Relaxed structures from a DFT study of Fe on Te's site in free-standing monolayer 2H-MoTe2

They can include metastable forms and reference structures, such as a clean host or a free molecule. Learned potentials proposed many of the starting structures, and made any amorphous part.

A slab (FeMo36Te71, charge -1, net moment 3 μB), relaxed in HSE06:
108
Lattice="21.0747 0 0 -10.5374 18.2512 0 0 0 20" pbc="T T F"
Te 17.514 2.005 8.148
Te -1.762 5.127 8.145
Te 3.541 2.01 8.189
Te 14.029 2.021 8.242
Te 1.772 5.109 8.167
Te -3.518 8.134 8.242
Te -8.751 17.216 8.188
Te -5.238 17.218 8.242
Te 8.756 17.202 8.169
Te -0.006 2.03 8.256
Te 7.032 2.025 8.255
Te 10.535 2.026 8.279
Te 5.26 5.069 8.28
Te 8.778 5.069 8.273
Te 12.29 5.07 8.265
Te 15.817 5.064 8.279
Te 0.002 8.121 8.274
Te 3.518 8.124 8.257
Te 7.025 8.112 8.275
Te 10.535 8.112 8.29
Te 14.047 8.114 8.265
Te -5.269 11.156 8.279
Te -1.753 11.163 8.255
Te 1.759 11.16 8.261
Te 5.269 11.152 8.289
Te 8.78 11.152 8.275
Te 12.292 11.154 8.273
Te -7.018 14.188 8.255
Te -3.502 14.188 8.258
Te 0.005 14.193 8.274
Te 3.509 14.189 8.261
Te 7.017 14.182 8.257
Te 10.533 14.2 8.28
Te -1.746 17.232 8.259
Te 1.751 17.229 8.255
Te 5.264 17.23 8.273
Mo 1.813 3.104 9.94
Mo 19.204 3.116 9.903
Mo 10.517 18.167 9.941
Mo 14.027 0.009 10.04
Mo 17.609 0.021 10.001
Mo 5.258 3.011 10.032
Mo 15.813 2.982 10.017
Mo 0.001 6.034 10.001
Mo -3.457 6.109 10.017
Mo 3.47 6.095 10.034
Mo 14.039 6.089 10.048
Mo -1.777 9.142 10.04
Mo 1.774 9.139 10.047
Mo -8.76 15.229 10.032
Mo -5.258 15.196 10.041
Mo 5.266 15.186 10.047
Mo 8.749 15.237 10.035
Mo -7.005 18.236 10.003
Mo -3.498 18.248 10.041
Mo 8.771 3.041 10.057
Mo 12.305 3.044 10.053
Mo 7.027 6.088 10.059
Mo 10.538 6.071 10.063
Mo 5.266 9.112 10.064
Mo 8.771 9.13 10.068
Mo 12.304 9.13 10.063
Mo 15.808 9.114 10.053
Mo -7.031 12.175 10.057
Mo -3.497 12.171 10.053
Mo 0.002 12.158 10.054
Mo 3.499 12.175 10.06
Mo 7.034 12.174 10.064
Mo 10.535 12.16 10.059
Mo -1.758 15.21 10.051
Mo 1.766 15.212 10.054
Mo 0.005 18.236 10.053
Fe -0.049 2.051 11.426
Te 3.445 2.009 11.792
Te 7.005 2.02 11.834
Te 10.54 2.024 11.831
Te 14.068 2.023 11.835
Te 17.63 2.03 11.796
Te -1.725 5.016 11.801
Te 1.717 5.023 11.819
Te 15.842 5.049 11.776
Te 5.236 5.053 11.807
Te 8.774 5.063 11.848
Te 12.304 5.065 11.846
Te -3.501 8.1 11.835
Te -0.004 8.08 11.786
Te 3.499 8.098 11.844
Te 10.54 8.109 11.841
Te 14.058 8.104 11.846
Te -1.753 11.149 11.844
Te 1.753 11.149 11.848
Te -5.265 11.153 11.831
Te 5.265 11.154 11.838
Te 12.295 11.161 11.849
Te -7.028 14.214 11.834
Te -3.511 14.195 11.84
Te 0.002 14.194 11.832
Te 3.515 14.2 11.848
Te 7.029 14.212 11.844
Te 10.535 14.228 11.807
Te -5.27 17.237 11.812
Te -1.756 17.236 11.839
Te 1.763 17.237 11.843
Te -8.798 17.299 11.795
Te 5.295 17.256 11.786
Te 8.804 17.293 11.819
Te 7.019 8.105 11.855
Te 8.783 11.16 11.855

A slab (FeMo36Te71, charge -2, net moment 4 μB), relaxed in r2SCAN+rVV10:
108
Lattice="21.2375 0 0 -10.6187 18.3922 0 0 0 20" pbc="T T F"
Te 3.673 1.999 8.117
Te 17.56 1.996 8.114
Te -1.78 5.135 8.204
Te 1.785 5.141 8.199
Te -8.816 17.392 8.215
Te 8.815 17.394 8.217
Te 7.135 2.026 8.25
Te 10.618 2.03 8.28
Te 14.101 2.026 8.25
Te 0.001 2.104 8.292
Te 5.319 5.106 8.279
Te 8.857 5.115 8.282
Te 12.381 5.114 8.282
Te 15.92 5.105 8.28
Te -3.546 8.178 8.279
Te 0.001 8.188 8.265
Te 3.548 8.181 8.279
Te 7.083 8.188 8.296
Te 10.619 8.193 8.308
Te 14.155 8.187 8.296
Te -5.314 11.244 8.306
Te -1.771 11.232 8.289
Te 1.771 11.233 8.289
Te 5.314 11.245 8.306
Te 8.853 11.264 8.304
Te 12.385 11.263 8.303
Te -7.075 14.313 8.28
Te -3.529 14.286 8.282
Te -0.001 14.283 8.288
Te 3.527 14.286 8.282
Te 7.075 14.314 8.28
Te 10.619 14.352 8.306
Te -5.267 17.345 8.262
Te -1.751 17.343 8.266
Te 1.749 17.343 8.266
Te 5.264 17.344 8.261
Mo 19.222 3.047 9.918
Mo 2.012 3.06 9.918
Mo 3.589 0.038 10.012
Mo 17.644 0.039 10.012
Mo 5.349 3.012 10.027
Mo 15.888 3.01 10.027
Mo -3.52 6.128 10.049
Mo 0.005 6.137 10.029
Mo 3.521 6.13 10.048
Mo -10.617 18.389 9.969
Mo 8.86 3.062 10.07
Mo 12.376 3.062 10.07
Mo 7.092 6.134 10.072
Mo 10.619 6.132 10.084
Mo 14.146 6.133 10.072
Mo -5.305 9.193 10.089
Mo -1.771 9.189 10.075
Mo 1.771 9.191 10.075
Mo 5.307 9.195 10.089
Mo 8.845 9.216 10.095
Mo 12.393 9.216 10.095
Mo 0 12.246 10.085
Mo -7.082 12.284 10.092
Mo -3.53 12.258 10.088
Mo 3.529 12.258 10.088
Mo 7.082 12.285 10.093
Mo 10.619 12.292 10.092
Mo -5.292 15.311 10.069
Mo -1.766 15.315 10.077
Mo 1.764 15.315 10.077
Mo 5.291 15.311 10.069
Mo -8.816 15.385 10.062
Mo 8.816 15.385 10.062
Mo -3.499 18.38 10.054
Mo -0.001 18.367 10.07
Mo 3.497 18.379 10.054
Fe -0.002 2.331 11.153
Te 3.559 2.026 11.841
Te 17.674 2.023 11.844
Te -1.733 4.996 11.798
Te 1.739 5.003 11.802
Te 5.297 5.074 11.818
Te 15.942 5.073 11.818
Te 10.619 14.387 11.844
Te -5.302 17.381 11.826
Te 5.299 17.38 11.826
Te -8.86 17.5 11.815
Te 8.859 17.502 11.813
Te 7.091 2.028 11.853
Te 10.618 2.03 11.861
Te 14.144 2.027 11.852
Te 8.847 5.103 11.87
Te 12.391 5.103 11.87
Te -3.527 8.14 11.868
Te 0.001 8.141 11.852
Te 3.528 8.143 11.867
Te 7.075 8.169 11.878
Te 10.619 8.182 11.877
Te 14.163 8.168 11.877
Te -5.309 11.243 11.877
Te -1.768 11.22 11.878
Te 1.768 11.221 11.878
Te 5.31 11.244 11.877
Te 8.852 11.268 11.886
Te 12.386 11.268 11.886
Te -7.083 14.347 11.874
Te -3.536 14.302 11.876
Te -0.001 14.292 11.872
Te 3.535 14.302 11.876
Te 7.083 14.348 11.874
Te -1.765 17.358 11.869
Te 1.763 17.358 11.869

A slab (FeMo36Te71, charge -2, net moment 2 μB), relaxed in r2SCAN+rVV10:
108
Lattice="21.2375 0 0 -10.6187 18.3922 0 0 0 20" pbc="T T F"
Te 3.664 2.041 8.128
Te 17.611 1.976 8.145
Te 1.829 5.228 8.119
Te 8.732 17.311 8.122
Te 3.561 8.231 8.245
Te 5.234 17.328 8.246
Te 7.134 2.038 8.251
Te 10.628 2.036 8.283
Te 14.13 2.027 8.261
Te 0.074 2.077 8.297
Te -1.722 5.038 8.275
Te 5.338 5.127 8.274
Te 8.881 5.117 8.276
Te 12.411 5.109 8.287
Te 15.96 5.084 8.296
Te -3.527 8.145 8.285
Te 0.004 8.193 8.262
Te 7.102 8.197 8.273
Te 10.643 8.186 8.302
Te 14.179 8.168 8.306
Te -5.316 11.236 8.312
Te -1.786 11.232 8.29
Te 1.753 11.253 8.263
Te 5.303 11.252 8.277
Te 8.859 11.254 8.283
Te 12.395 11.256 8.304
Te -7.099 14.329 8.286
Te -3.558 14.301 8.291
Te -0.027 14.294 8.281
Te 3.497 14.287 8.255
Te 7.043 14.281 8.254
Te 10.612 14.339 8.291
Te 1.732 17.349 8.259
Te -8.884 17.437 8.265
Te -5.297 17.371 8.269
Te -1.771 17.356 8.269
Mo 2.05 3.242 9.898
Mo 3.581 0.094 10.02
Mo 19.334 2.877 9.974
Mo 5.353 3.027 10.026
Mo 15.929 2.996 10.044
Mo 0.109 6.133 10.017
Mo 3.528 6.196 10.02
Mo 5.262 15.292 10.046
Mo 8.782 15.355 10.035
Mo 10.375 18.329 9.955
Mo 3.488 18.371 10.05
Mo 7.028 18.352 9.999
Mo 7.103 0.002 10.059
Mo 8.867 3.07 10.069
Mo 12.394 3.06 10.073
Mo -3.492 6.099 10.066
Mo 10.642 6.129 10.082
Mo 14.18 6.112 10.085
Mo 7.119 6.155 10.056
Mo -5.285 9.177 10.096
Mo -1.77 9.183 10.074
Mo 1.781 9.223 10.053
Mo 5.321 9.212 10.064
Mo 8.859 9.215 10.079
Mo 12.41 9.207 10.095
Mo -7.084 12.291 10.095
Mo -3.542 12.263 10.09
Mo -0.009 12.255 10.074
Mo 3.515 12.266 10.065
Mo 7.074 12.265 10.068
Mo 10.612 12.283 10.08
Mo -5.327 15.336 10.076
Mo -1.784 15.327 10.076
Mo 1.748 15.317 10.065
Mo -8.855 15.383 10.063
Mo -0.01 18.372 10.069
Fe 0.193 2.09 11.102
Te 3.537 2.088 11.834
Te -1.652 4.934 11.757
Te 1.807 5.103 11.833
Te 5.308 5.113 11.788
Te 15.98 5.052 11.842
Te 0.023 8.148 11.833
Te 3.544 8.189 11.849
Te 7.053 14.315 11.846
Te 10.59 14.372 11.834
Te 5.274 17.348 11.816
Te -5.33 17.408 11.835
Te -8.955 17.555 11.758
Te 17.698 1.946 11.862
Te 7.089 2.046 11.854
Te 10.623 2.034 11.86
Te 14.161 2.017 11.852
Te 8.858 5.113 11.864
Te 12.409 5.098 11.875
Te -3.503 8.121 11.877
Te 7.085 8.182 11.861
Te 10.63 8.181 11.871
Te 14.181 8.158 11.881
Te -5.311 11.239 11.878
Te -1.772 11.223 11.871
Te 1.761 11.237 11.865
Te 5.3 11.249 11.855
Te 8.847 11.261 11.871
Te 12.384 11.265 11.88
Te -3.559 14.315 11.873
Te -0.017 14.298 11.863
Te 3.514 14.297 11.862
Te -7.113 14.362 11.877
Te -1.78 17.369 11.869
Te 1.749 17.354 11.864
Te 8.763 17.4 11.861

A slab (FeMo36Te71, charge -2, net moment 4 μB), relaxed in r2SCAN+rVV10:
108
Lattice="21.2375 0 0 -10.6187 18.3922 0 0 0 20" pbc="T T F"
Te -1.798 5.242 8.12
Te -8.733 17.273 8.109
Te 3.531 2 8.221
Te 17.651 2.043 8.188
Te 1.739 5.13 8.208
Te -3.552 8.229 8.249
Te 8.84 17.36 8.212
Te -0.053 2.016 8.286
Te 7.072 2.036 8.278
Te 10.609 2.044 8.305
Te 14.143 2.047 8.278
Te 5.269 5.086 8.307
Te 8.824 5.101 8.306
Te 12.371 5.106 8.295
Te 15.923 5.121 8.276
Te 0.001 8.22 8.265
Te 3.532 8.174 8.284
Te 7.06 8.162 8.306
Te 10.6 8.167 8.31
Te 14.146 8.18 8.283
Te -5.297 11.244 8.281
Te 5.309 11.236 8.309
Te 8.838 11.234 8.3
Te 12.386 11.231 8.283
Te -1.754 11.267 8.267
Te 1.782 11.257 8.284
Te -7.035 14.263 8.253
Te -3.504 14.297 8.265
Te 0.02 14.313 8.29
Te 3.548 14.308 8.293
Te 7.081 14.303 8.281
Te 10.627 14.303 8.28
Te -5.259 17.341 8.257
Te -1.748 17.367 8.283
Te 1.774 17.373 8.289
Te 5.297 17.365 8.263
Mo 19.336 3.264 9.913
Mo -10.457 18.2 9.919
Mo 17.682 0.017 10.026
Mo 1.765 3.08 9.967
Mo 15.933 3.052 10.045
Mo -0.05 6.147 10.012
Mo -3.515 6.191 10.025
Mo -8.783 15.322 10.028
Mo -7.08 18.314 10.01
Mo 14.161 0.001 10.074
Mo 5.275 3.009 10.061
Mo 8.825 3.055 10.093
Mo 12.387 3.065 10.088
Mo 3.471 6.127 10.063
Mo 7.051 6.119 10.095
Mo 10.603 6.118 10.096
Mo 14.146 6.141 10.071
Mo -5.312 9.205 10.07
Mo -1.78 9.234 10.055
Mo 1.775 9.218 10.072
Mo 5.293 9.184 10.096
Mo 8.828 9.192 10.098
Mo 12.385 9.197 10.085
Mo -7.07 12.249 10.07
Mo -3.517 12.271 10.071
Mo 0.01 12.268 10.079
Mo 3.537 12.271 10.091
Mo 7.079 12.272 10.093
Mo 10.624 12.254 10.074
Mo -5.272 15.296 10.053
Mo -1.757 15.325 10.078
Mo 1.783 15.334 10.086
Mo 5.318 15.334 10.076
Mo 8.844 15.349 10.05
Mo -3.518 18.385 10.068
Mo 0.008 18.384 10.088
Fe -0.248 1.902 11.148
Te 3.419 1.983 11.804
Te 17.793 2.074 11.806
Te 1.666 5.035 11.823
Te -1.766 5.128 11.835
Te 5.238 5.067 11.846
Te 15.961 5.117 11.816
Te -0.013 8.171 11.826
Te 10.644 14.338 11.821
Te -8.81 17.359 11.849
Te -5.307 17.354 11.829
Te 8.934 17.473 11.788
Te 7.039 2.025 11.874
Te 10.613 2.041 11.877
Te 14.187 2.049 11.865
Te 8.821 5.097 11.887
Te 12.393 5.108 11.878
Te 3.506 8.149 11.875
Te -3.533 8.19 11.853
Te 7.056 8.159 11.891
Te 10.61 8.171 11.879
Te 14.162 8.175 11.869
Te -5.297 11.244 11.862
Te -1.761 11.247 11.87
Te 1.77 11.243 11.88
Te 5.307 11.241 11.881
Te 12.391 11.246 11.872
Te 8.851 11.251 11.88
Te -7.056 14.3 11.85
Te -3.524 14.302 11.87
Te 0.012 14.309 11.873
Te 3.557 14.318 11.879
Te 7.104 14.34 11.87
Te -1.765 17.366 11.875
Te 1.787 17.378 11.879
Te 5.338 17.391 11.852

A slab (FeMo36Te71, charge -2, net moment 6 μB), relaxed in r2SCAN+rVV10:
108
Lattice="21.2375 0 0 -10.6187 18.3922 0 0 0 20" pbc="T T F"
Te 17.652 2.028 8.148
Te -1.778 5.159 8.146
Te -8.812 17.342 8.147
Te 8.812 17.342 8.149
Te -0.006 2.043 8.232
Te 3.578 2.028 8.157
Te 7.09 2.044 8.247
Te 14.141 2.043 8.242
Te 1.774 5.152 8.157
Te -3.546 8.189 8.246
Te 3.544 8.187 8.247
Te -7.071 14.295 8.246
Te 7.069 14.293 8.243
Te -5.294 17.363 8.25
Te 10.617 2.046 8.276
Te 5.302 5.107 8.262
Te 8.847 5.11 8.27
Te 12.386 5.111 8.269
Te 15.933 5.105 8.266
Te -0.001 8.194 8.25
Te 7.077 8.176 8.27
Te 10.617 8.176 8.285
Te 14.157 8.177 8.267
Te -5.311 11.241 8.276
Te -1.772 11.249 8.255
Te 1.769 11.248 8.257
Te 5.309 11.24 8.276
Te 8.848 11.24 8.27
Te 12.388 11.24 8.267
Te -3.534 14.301 8.255
Te -0.001 14.306 8.271
Te 3.532 14.301 8.257
Te 10.616 14.314 8.266
Te -1.765 17.368 8.257
Te 1.761 17.368 8.256
Te 5.294 17.363 8.256
Mo 1.84 3.108 9.915
Mo 19.379 3.12 9.907
Mo 10.62 18.293 9.909
Mo 3.513 0.011 9.99
Mo 7.088 0.007 10.041
Mo 14.142 0.012 10.041
Mo 17.728 0.02 9.989
Mo 5.292 3.033 10.022
Mo 15.941 3.022 10.019
Mo -3.496 6.138 10.019
Mo -0.005 6.104 9.99
Mo 3.501 6.135 10.022
Mo -1.78 9.206 10.04
Mo 1.779 9.204 10.041
Mo -5.307 15.316 10.041
Mo 5.31 15.31 10.041
Mo -8.824 15.364 10.02
Mo 8.816 15.362 10.019
Mo 8.837 3.065 10.059
Mo 12.399 3.066 10.058
Mo 7.075 6.13 10.055
Mo 10.616 6.123 10.066
Mo 14.157 6.135 10.054
Mo 5.301 9.189 10.059
Mo 8.839 9.201 10.066
Mo 12.397 9.203 10.065
Mo 15.931 9.187 10.057
Mo -3.532 12.268 10.056
Mo -0.003 12.255 10.054
Mo 3.531 12.267 10.056
Mo 7.083 12.273 10.058
Mo 10.62 12.261 10.054
Mo 14.15 12.271 10.058
Mo -1.779 15.33 10.054
Mo 1.774 15.331 10.054
Mo -0.002 18.385 10.056
Fe -0.013 2.04 11.291
Te 3.461 2.037 11.793
Te 7.052 2.042 11.838
Te 10.618 2.043 11.842
Te 14.182 2.043 11.84
Te 17.774 2.04 11.795
Te -1.728 5.049 11.796
Te 1.723 5.047 11.794
Te 5.273 5.09 11.807
Te 15.963 5.088 11.797
Te -0.002 8.145 11.798
Te -3.525 8.155 11.836
Te 3.523 8.154 11.838
Te 10.618 8.176 11.849
Te -5.309 11.242 11.84
Te -1.77 11.234 11.847
Te 1.766 11.233 11.846
Te 5.307 11.242 11.842
Te -7.09 14.33 11.836
Te -3.546 14.31 11.847
Te -0.002 14.306 11.838
Te 3.543 14.311 11.846
Te 7.089 14.329 11.84
Te 10.616 14.349 11.798
Te -8.882 17.439 11.797
Te -5.337 17.387 11.798
Te -1.779 17.374 11.846
Te 1.775 17.374 11.846
Te 5.336 17.388 11.792
Te 8.882 17.442 11.796
Te 8.836 5.105 11.853
Te 12.398 5.106 11.852
Te 7.068 8.168 11.853
Te 14.166 8.169 11.854
Te 8.849 11.252 11.852
Te 12.387 11.252 11.854

A slab (FeMo36Te71, charge -2, net moment 4 μB), relaxed in HSE06:
108
Lattice="21.0747 0 0 -10.5374 18.2512 0 0 0 20" pbc="T T F"
Te 3.644 1.986 8.129
Te 17.43 1.986 8.128
Te -1.767 5.102 8.217
Te 1.768 5.104 8.215
Te -8.743 17.25 8.206
Te 8.743 17.251 8.207
Te 7.082 2.012 8.251
Te 10.537 2.018 8.287
Te 13.993 2.012 8.252
Te 0.001 2.081 8.325
Te 5.274 5.064 8.293
Te 8.788 5.077 8.283
Te 12.286 5.077 8.283
Te 15.8 5.064 8.293
Te -3.517 8.122 8.278
Te 0 8.133 8.271
Te 3.518 8.123 8.278
Te 7.027 8.124 8.294
Te 10.537 8.129 8.31
Te 14.048 8.124 8.294
Te -5.272 11.159 8.308
Te -1.757 11.153 8.288
Te 1.757 11.153 8.287
Te 5.272 11.16 8.308
Te 8.784 11.175 8.298
Te 12.291 11.175 8.298
Te -7.017 14.201 8.275
Te -3.501 14.182 8.279
Te 0 14.18 8.292
Te 3.501 14.182 8.279
Te 7.017 14.201 8.275
Te 10.537 14.24 8.311
Te -5.232 17.219 8.276
Te -1.738 17.215 8.267
Te 1.738 17.215 8.267
Te 5.231 17.218 8.275
Mo 2.004 3.036 9.93
Mo 19.07 3.032 9.931
Mo 3.544 0.04 10.013
Mo 17.528 0.04 10.013
Mo 5.315 2.979 10.029
Mo 15.76 2.979 10.029
Mo -3.492 6.096 10.048
Mo 0.001 6.105 10.032
Mo 3.491 6.096 10.048
Mo 10.539 18.206 9.958
Mo 8.789 3.043 10.066
Mo 12.285 3.043 10.066
Mo 7.042 6.09 10.067
Mo 10.538 6.083 10.077
Mo 14.033 6.09 10.068
Mo -5.265 9.123 10.082
Mo -1.761 9.131 10.07
Mo 1.761 9.131 10.07
Mo 5.266 9.123 10.082
Mo 8.773 9.147 10.086
Mo 12.302 9.147 10.086
Mo -7.032 12.191 10.083
Mo -3.5 12.172 10.08
Mo 0 12.156 10.078
Mo 3.5 12.172 10.08
Mo 7.032 12.191 10.083
Mo 10.537 12.188 10.082
Mo -5.253 15.187 10.063
Mo -1.756 15.203 10.071
Mo 1.756 15.203 10.071
Mo 5.253 15.188 10.063
Mo -8.738 15.266 10.053
Mo 8.738 15.266 10.053
Mo -3.466 18.247 10.052
Mo 0 18.226 10.066
Mo 3.465 18.247 10.052
Fe 0 2.257 11.263
Te 3.541 2.009 11.844
Te 7.043 2.013 11.849
Te 10.537 2.017 11.846
Te 14.031 2.013 11.848
Te 17.532 2.008 11.845
Te -1.729 4.982 11.797
Te 1.729 4.983 11.798
Te 5.256 5.037 11.803
Te 15.818 5.037 11.804
Te 0 8.095 11.842
Te 10.537 14.272 11.819
Te -5.263 17.248 11.807
Te 5.262 17.248 11.808
Te -8.791 17.349 11.811
Te 8.791 17.35 11.809
Te 8.78 5.068 11.86
Te 12.295 5.068 11.86
Te -3.501 8.089 11.859
Te 3.501 8.09 11.859
Te 7.021 8.109 11.865
Te 10.537 8.121 11.858
Te 14.054 8.109 11.865
Te -1.755 11.143 11.866
Te 1.755 11.144 11.866
Te -5.269 11.16 11.858
Te 5.269 11.16 11.858
Te 8.784 11.181 11.872
Te 12.291 11.18 11.872
Te -7.027 14.232 11.861
Te -3.509 14.196 11.865
Te 0 14.188 11.855
Te 3.508 14.196 11.865
Te 7.027 14.233 11.862
Te -1.75 17.227 11.859
Te 1.75 17.227 11.859

A slab (FeMo36Te71, charge -2, net moment 2 μB), relaxed in HSE06:
108
Lattice="21.0747 0 0 -10.5374 18.2512 0 0 0 20" pbc="T T F"
Te 3.646 2.023 8.137
Te 17.465 1.958 8.138
Te 1.82 5.189 8.135
Te 8.672 17.185 8.137
Te 7.087 2.019 8.249
Te 3.536 8.17 8.248
Te 5.192 17.192 8.247
Te 10.548 2.019 8.281
Te 14.018 2.01 8.259
Te 0.074 2.069 8.316
Te -1.711 5.004 8.276
Te 15.836 5.046 8.297
Te 5.299 5.087 8.283
Te 8.814 5.078 8.274
Te 12.315 5.071 8.283
Te -3.5 8.083 8.284
Te 0.007 8.128 8.268
Te 7.049 8.135 8.273
Te 10.561 8.124 8.301
Te 14.07 8.107 8.303
Te -5.274 11.149 8.311
Te -1.77 11.143 8.289
Te 1.743 11.164 8.265
Te 5.267 11.166 8.281
Te 8.793 11.17 8.283
Te 12.3 11.171 8.302
Te -7.042 14.219 8.284
Te -3.528 14.188 8.288
Te -0.024 14.181 8.281
Te 3.474 14.175 8.256
Te 6.993 14.175 8.257
Te 10.532 14.232 8.297
Te -5.251 17.235 8.269
Te -1.754 17.22 8.265
Te 1.72 17.213 8.256
Te -8.814 17.305 8.274
Mo 2.05 3.214 9.909
Mo 3.564 0.086 10.018
Mo 19.157 2.858 9.961
Mo 5.327 2.999 10.021
Mo 15.802 2.97 10.036
Mo 0.104 6.086 10.017
Mo 3.505 6.156 10.021
Mo 5.224 15.172 10.041
Mo 8.715 15.239 10.035
Mo 3.459 18.229 10.042
Mo 6.963 18.214 9.996
Mo 10.301 18.197 9.96
Mo 7.057 -0.001 10.051
Mo 8.802 3.046 10.059
Mo 12.299 3.039 10.063
Mo -3.467 6.057 10.059
Mo 7.071 6.11 10.05
Mo 10.563 6.081 10.072
Mo 14.066 6.066 10.075
Mo -5.245 9.106 10.087
Mo -1.759 9.112 10.068
Mo 5.284 9.141 10.059
Mo 8.792 9.147 10.072
Mo 12.317 9.138 10.085
Mo 1.772 9.154 10.05
Mo -7.03 12.196 10.086
Mo -3.511 12.168 10.081
Mo -0.007 12.157 10.067
Mo 3.489 12.171 10.059
Mo 7.025 12.173 10.063
Mo 10.532 12.188 10.075
Mo -5.281 15.212 10.068
Mo -1.769 15.207 10.067
Mo 1.737 15.198 10.057
Mo -8.78 15.261 10.059
Mo -0.008 18.228 10.06
Fe 0.184 2.129 11.219
Te -1.65 4.901 11.748
Te 7.047 2.025 11.842
Te 10.544 2.017 11.842
Te 14.048 2.001 11.836
Te 3.537 2.065 11.828
Te 15.852 5.014 11.823
Te 1.801 5.074 11.829
Te 5.274 5.073 11.774
Te 8.795 5.074 11.849
Te 0.023 8.088 11.822
Te 3.522 8.132 11.841
Te 7.036 8.121 11.849
Te 5.263 11.164 11.842
Te -0.014 14.187 11.848
Te 3.488 14.186 11.849
Te 7 14.205 11.837
Te 10.512 14.261 11.822
Te 1.736 17.22 11.849
Te 5.228 17.213 11.804
Te -5.278 17.268 11.822
Te -8.874 17.41 11.75
Te 17.548 1.931 11.854
Te 12.313 5.058 11.86
Te -3.479 8.061 11.864
Te 10.55 8.118 11.854
Te 14.071 8.095 11.865
Te -1.757 11.136 11.857
Te -5.269 11.152 11.861
Te 1.75 11.151 11.854
Te 8.782 11.175 11.86
Te 12.291 11.178 11.865
Te -7.052 14.248 11.864
Te -3.528 14.202 11.858
Te -1.761 17.232 11.854
Te 8.691 17.271 11.852

A slab (FeMo36Te71, charge -2, net moment 2 μB), relaxed in HSE06:
108
Lattice="21.0747 0 0 -10.5374 18.2512 0 0 0 20" pbc="T T F"
Te 3.669 1.971 8.116
Te 17.405 1.971 8.116
Te -1.78 5.098 8.214
Te 1.78 5.098 8.214
Te 7.092 2.003 8.254
Te 10.537 2.011 8.286
Te 13.982 2.003 8.254
Te 0 2.106 8.322
Te 5.278 5.064 8.299
Te 8.791 5.076 8.285
Te 12.284 5.076 8.285
Te 15.797 5.064 8.298
Te -3.521 8.125 8.283
Te 0 8.118 8.29
Te 3.521 8.125 8.283
Te 7.03 8.127 8.302
Te 10.537 8.132 8.317
Te 14.045 8.127 8.302
Te -1.758 11.146 8.298
Te 1.758 11.146 8.298
Te -5.276 11.161 8.319
Te 5.276 11.161 8.319
Te 8.787 11.181 8.314
Te 12.288 11.181 8.314
Te -7.028 14.21 8.296
Te -3.503 14.174 8.291
Te 0 14.169 8.299
Te 3.503 14.174 8.291
Te 7.028 14.21 8.296
Te 10.537 14.244 8.323
Te -5.219 17.205 8.273
Te -1.734 17.204 8.27
Te 1.734 17.204 8.27
Te 5.219 17.205 8.273
Te -8.763 17.276 8.255
Te 8.764 17.276 8.255
Mo 2.044 3.021 9.923
Mo 19.03 3.021 9.923
Mo 0.001 0.042 10.011
Mo 3.582 0.037 10.021
Mo 17.492 0.038 10.021
Mo 5.324 2.972 10.028
Mo 15.751 2.972 10.027
Mo -3.491 6.1 10.05
Mo 0 6.069 10.035
Mo 3.491 6.1 10.05
Mo 8.796 3.04 10.066
Mo 12.279 3.04 10.066
Mo 7.046 6.09 10.071
Mo 10.537 6.083 10.081
Mo 14.029 6.09 10.071
Mo -5.267 9.121 10.091
Mo -1.767 9.123 10.079
Mo 1.767 9.123 10.079
Mo 5.267 9.121 10.091
Mo 8.776 9.148 10.096
Mo 12.299 9.148 10.096
Mo 0 12.148 10.087
Mo -7.032 12.193 10.097
Mo -3.501 12.165 10.091
Mo 3.501 12.164 10.091
Mo 7.032 12.193 10.097
Mo 10.537 12.198 10.1
Mo -5.251 15.19 10.075
Mo -1.752 15.195 10.078
Mo 1.752 15.195 10.078
Mo 5.251 15.19 10.075
Mo -8.756 15.265 10.077
Mo 8.756 15.265 10.077
Mo -3.46 18.234 10.054
Mo 0 18.221 10.068
Mo 3.46 18.234 10.054
Fe 0 2.416 11.259
Te 7.052 2.008 11.847
Te 10.537 2.012 11.849
Te 14.023 2.008 11.846
Te -1.74 4.962 11.798
Te 1.74 4.962 11.798
Te 5.26 5.033 11.8
Te 15.815 5.033 11.8
Te 0 8.073 11.84
Te -5.245 17.242 11.826
Te 5.245 17.242 11.825
Te -8.778 17.366 11.821
Te 8.779 17.366 11.82
Te 3.567 2.001 11.852
Te 17.508 2.001 11.852
Te 8.782 5.064 11.862
Te 12.293 5.064 11.862
Te -3.504 8.085 11.869
Te 3.504 8.085 11.869
Te 7.023 8.105 11.872
Te 10.537 8.118 11.868
Te 14.052 8.105 11.872
Te -1.754 11.134 11.876
Te 1.754 11.134 11.876
Te -5.27 11.157 11.87
Te 5.27 11.157 11.87
Te 8.784 11.18 11.884
Te 12.291 11.18 11.884
Te -7.028 14.236 11.874
Te -3.506 14.19 11.873
Te 0 14.18 11.864
Te 3.506 14.19 11.873
Te 7.028 14.236 11.874
Te 10.537 14.272 11.854
Te -1.745 17.221 11.864
Te 1.745 17.221 11.864
